Calculated properties

At the r2SCAN+rVV10 level, the (1 0 1̄) surface of Ba₂HfSnS₆ (P2₁/c) shows a surface energy of 0.52 J/m^2.
According to r2SCAN meta-GGA, Fe₁₅Co₁₂Cu₂Ga₃ (P4/mmm) has a magnetic moment per atom of 1.94 μB per atom.
According to r2SCAN+rVV10, NbSnB (Cmcm) has a volume of 15.9 Å³ per atom.
According to r2SCAN+rVV10, CsLaY₂F₁₀ (I4/mmm) has a modulus of rigidity of 43 GPa and a Young's modulus E of 111 GPa.